trigonal FeCo6Ga5(01-11) surface (space group P-3m1)
functional: r2SCAN
γ_surf: 2.03 J m-2